At the DFT (PBEsol) level, hafnium diffusion along the coincidence-site-lattice interface between rhodium (111) and titanium-terminated TiN(111) (16:13 supercell match, relative rotation 13.9°, with the strain (-0.4% and -0.4%) applied to TiN) (remark: the same calculation in r2SCAN missed its lab check; an idealized interface) shows a relative stability of substitutional Hf (energy above the lowest-energy Hf state there) of 0.00 eV.